compound & space group & system & method & remark & result \\
\hline
wurtzite ZnO & P63mc & S on O's site next to a vacancy of Zn, charge 0, Cs symmetry, local vibrational mode: the 3rd highest of 4 found about its light atoms, in a phonon gap & r²SCAN & its lab check passed, but had no case like this & harmonic wavenumber 345 cm-1; harmonic wavenumber (³⁴S in place of ³²S at the defect's S) 342 cm-1; harmonic wavenumber (¹⁸O in place of ¹⁶O at an O 1.75 Å from the defect's S) 335 cm-1 \\
bare Cu(111) & - & band of the antisymmetric N-C stretch of CH3 bonded to N (mixed with the rock of CH3 bonded to N; the higher in wavenumber of 2 such; one mode per cell) at the reacting site after the step SiMe3(NMe2) → SiMe3* + NMe2*, 0.9 nm² cell & GGA-PBEsol & such values missed their lab check in r2SCAN+rVV10; the product may have lower forms & harmonic wavenumber 1128 cm-1 \\
zinc telluride ZnTe & - & Cl_Te–P_Te pair, charge 0, Cs symmetry, local vibrational mode: the 2nd highest of 9 & HSE06 at r²SCAN's lattice & - & harmonic wavenumber (64-site cell, one k-point) 348 cm-1 \\
bare Si(001) slab with the (2×1) reconstruction & - & band of the antisymmetric Si-Cl stretch of Cl bonded to Si (2 modes per cell) at the reacting site after the step SiHCl3(g) → SiCl3* + H* (at the two atoms of one dimer (bare Si and bare Ge)), 2.4 nm² per periodic cell & rev-vdW-DF2 & the product may have lower forms & harmonic wavenumber (intensity-weighted mean) 540 cm-1 \\